Br1 I1 N2 Sr4 (R-3m) by r2SCAN+rVV10 → electron density-of-states effective mass 1.2 m_e, effective conduction band density of states (300 K) 3.5e+19 cm⁻³, gap to the next-higher conduction band 0.43 eV, hole effective mass 13 m_e, hole DOS mass mdh 25 m_e, valence-band effective DOS at room temperature 3.1e+21 cm⁻³
Fe10O11 (P-1) by r2SCAN+U → electron density-of-states effective mass 21 m_e, effective conduction band density of states (300 K) 2.3e+21 cm⁻³, ΔE to next CB (same spin) 0.13 eV, hole DOS mass mdh 27 m_e, valence-band effective DOS at room temperature 3.5e+21 cm⁻³, spacing between the uppermost valence band and the next one of like spin 0.01 eV